Calculated properties

According to DFT (LDA), hexagonal Laves phase ZrOs₂ has a computed band gap of 0.0 eV. Experimentally, it has a band gap of 0 eV (C14, a metal, no gap).
According to DFT-r2SCAN, the (10-10) surface of ScCuSi (space group P-62m) (11.0 Å film) (remark: doubtful: it includes the strain energy of another functional's geometry) has a surface formation energy of 1.9 J m-2.
At the DFT-PBEsol level, Sr₃Mg₅AlSb₆ (space group C2/m) (close pair) shows a closest separation of the Al atom pair of 3.471 Å.
At the DFT-r2SCAN level, a gallium-on-silicon substitution (Ga_Si) (site 1 of 4) in TiPt₃Si₄ (space group Pm) (1 in 16) shows a substitutional energy of -0.1 eV.
According to DFT-PBEsol, the (110) surface of WMoN (space group I41md) (7.5 Å film) has a mean density of states in a window of roughly ±0.2 eV centred on EF of 0.581 states/eV per atom.
According to DFT-PBEsol, monoclinic ZrO₂ (100) (15.2 Å film) has an ionization potential (IP) of 7.3 eV.
According to DFT-PBEsol, a neutral P vacancy (next to 4 In) in InAlP2 (space group P-4m2) (under -1% of biaxial strain in the (001) plane, 32-atom cell) has a mean outward displacement of first-shell atoms from the defect site of -0.247 Å and a max. displacement of host atoms of 0.247 Å.
At the DFT-r2SCAN level, La₂Ni₂I (112̄0) (space group P6̄m2) (8.1 Å film) shows a computed band gap of 0.0 eV.